Computed values

At the r²SCAN level, RbCl$_{2}$F [P4/mmm, tetragonal] (+1% uniaxial strain parallel to [100]) shows an average volume per atom of 27 Å³ per atom.